DFT results

Crystal, Space group, Functional, ΔH_f [eV/atom]
orthorhombic intermetallic Pd5PtBi4, #25, r2SCAN, -0.22
monoclinic Li2GeAs2, #15, r2SCAN, -0.43
tetragonal rubidium silver palladium oxide (RbAgPd2O4), #139, r2SCAN, -0.56
tetragonal Sr3CaMn2FeO10, #107, r2SCAN, -2.57
cubic titanium indium oxide (Ti3InO), #221, PBE, -1.11
monoclinic ordered BSe0.5S0.5, #10, r2SCAN+rVV10, -0.35
orthorhombic KNbTeO6, #74, r2SCAN+rVV10, -2.08
rhombohedral intermetallic LaUIr2, #166, PBE, -0.57